Calculated properties

## tetragonal AgCuHgGeS4 [No. 82]
DFT-r2SCAN results
volume: 21.4 Å³ per atom